First-principles data

asymmetric 61.9° grain boundary (1 -5 5)/(-7 -1 1) (Σ17) in fcc Al by r2SCAN meta-GGA (remark: not checked against measurements; sensitive to the k-points) → grain boundary energy 0.46 J m⁻²
the Σ3 (11 11 -4)/(1 1 16)[1-10] asymmetric tilt grain boundary in bcc Mo by r2SCAN meta-GGA (remark: this method missed its lab check) → grain boundary energy 1.508 J m⁻², interface excess volume per area 0.17 angstrom
the Σ73 (981)[-111] symmetric tilt grain boundary in fcc Cu by DFT (PBEsol) (remark: the same calculation in r2SCAN missed its lab check; a lower structure may exist; may depend on the cell's size) → grain boundary energy 0.630 J m⁻²
Σ53 (950)[001] symmetric tilt grain boundary in bcc W by r2SCAN meta-GGA (remark: this method missed its lab check) → grain boundary energy 2.915 J m⁻², interface excess volume per area 0.32 angstrom